DFT results

ErPdGa2 (space group Cmcm), (010) surface / r2SCAN / surface energy: 1.28 J m-2